First-principles data

Task: estimate the r2SCAN+rVV10 result for a C atom (bonded to 4 C) of intact adsorbed dicobalt hexacarbonyl tert-butylacetylene on bare Cu(111) (coverage 0.67 per nm²) (remark: partly dissociated, with a bond stretched by over 18%).
Answer: shortest C–C bond length 1.53 Å, maximum C–C bond length 1.56 Å and height along the surface normal, measured from the adsorbate-free slab's topmost heavy atom 3.2 Å